* conversion of adsorbed RuO(OH) and adsorbed hydrogen into adsorbed RuO and adsorbed H2O on Ru(10-11): r²SCAN+rVV10//rev-vdW-DF2 (remark: the same calculation in rev-vdW-DF2 missed its lab check; the saddle is only one stage's, and another may be higher; DFT didn't follow the whole path) E_TS − E_IS, with the reactants adsorbed separately as the initial state 1.36 eV
* reaction Mo(C6H6)2* + O* → Mo(cyclo[CCHCHCHCHCH])(C6H6)* + OH* on Mo(110): RPBE//rev-vdW-DF2 E_TS − E_IS, with the reactants adsorbed separately as the initial state 1.45 eV
* the reaction RhCl(CO)2* + Si* → Rh(CO)2* + SiCl* on Rh(211): rev-vdW-DF2 (remark: this method missed its lab check; the barrier may be too low, as DFT didn't follow the whole path; a much lower path may exist) E_TS − E_IS, with the reactants adsorbed separately as the initial state 1.55 eV